Calculations on a surface Si atom (bonded to 3 Si, and to Cl of the adsorbate; 0.3 Å below the adsorbate-free surface's top heavy atom; one of 3 alike) beside reacted InCl3 (split into In (on Si) and 3 × Cl (on Si)) on bare Si(100), with buckled dimers (p(2×2)) (coverage 0.85 per nm²) with HSE06 ΔSCF on r2SCAN+rVV10 geometries (remark: its lab check passed, but had no case like this; other products may be lower) yield a Si 2p3/2 binding energy (referenced to the vacuum level of the adsorbate-free surface, calibrated to one measured line) of 105.25 eV and a Si 2p3/2 binding energy shift relative to the substrate peak of 0.95 eV.
Calculations on a surface Si atom (bonded to 4 O, and to O of the adsorbate; 1.5 Å below the adsorbate-free surface's top heavy atom) beside intact adsorbed EtCOOH on surface of dried amorphous SiO2, with exposed Si atoms under strain and 1.4 free OH per square nanometre (θ = 0.69 nm⁻²) with r2SCAN ΔSCF on r2SCAN+rVV10 geometries (remark: its lab check passed, but had no case like this; one small patch, and a learned potential made the glass; the surface is metastable, as it has a lower form; at best metastable, as a reacted form is lower) yield a Si 2p3/2 binding energy (referenced to the vacuum level of the adsorbate-free surface, calibrated to one measured line) of 109.61 eV, a Si 2p3/2 binding energy shift relative to the substrate peak of 0.80 eV, an initial-state contribution to the Si 2p3/2 core-level shift relative to the substrate peak of 1.00 eV and a relaxation contribution to the Si 2p3/2 chemical shift with respect to the substrate peak of -0.20 eV.
With r2SCAN ΔSCF on r2SCAN+rVV10 geometries, we obtain for a Si atom (in F2Si; bonded to 2 F, and to Si and Ge of the surface) of reacted SiF2 (inserted into a surface Ge-Si bond) on hydrogen-passivated Si0.5Ge0.5(100)-2×1 surface (one H on each dimer atom) (θ = 0.82 nm⁻²) (remark: its lab check passed, but had no case like this; one random arrangement of the alloy; other products may be lower) a Si 2p3/2 binding energy (referenced to the vacuum level of the adsorbate-free surface, calibrated to one measured line) of 106.29 eV, a Si 2p3/2 binding energy shift relative to the substrate peak of 2.33 eV, an initial-state contribution to the Si 2p3/2 core-level shift relative to the substrate peak of 1.26 eV and a relaxation contribution to the Si 2p3/2 chemical shift with respect to the substrate peak of 1.07 eV.
Calculations on a surface Si atom (bonded to 4 N; 3.2 Å below the surface's top heavy atom; one of 6 alike) of NH2- and NH-covered beta-phase Si3N4(10-10) (4.5 and 4.5 per nm², respectively) with PBEsol ΔSCF on r2SCAN+rVV10 geometries (remark: its lab check passed, but had no case like this) yield a Si 2p3/2 CEBE (vs. vacuum, calibrated to one measured line) of 105.42 eV.